Calculated properties

[PBEsol ΔSCF on r2SCAN+rVV10 geometries] pristine surface of amorphous InGaZnO4, Zn atom (bonded to 2 C, and to O and Zn of the surface) of intact adsorbed ZnMe2, coverage 0.86 per nm² (remark: its lab check passed, but had no case like this; one small patch, and a learned potential made the glass; at best metastable, as a reacted form is lower): Zn 2p3/2 CLS relative to the substrate component = 0.92 eV
[PBEsol ΔSCF on r2SCAN+rVV10 geometries] ZnO(0001) (wurtzite, hydroxylated, 5.6 bridging OH/nm²), surface Zn atom (bonded to 4 O; 1.3 Å below the adsorbate-free surface's top heavy atom; one of 3 alike) beside reacted GaMe3 (split into C2H6Ga (on O) and CH3 (on Zn)), coverage 0.92 per nm² (remark: its lab check passed, but had no case like this; the slab has an unscreened polarization field; the slab's own field lowers the top's lines by roughly 0.2 eV against the substrate's; other products may be lower): Zn 2p3/2 CLS relative to the substrate component = 0.56 eV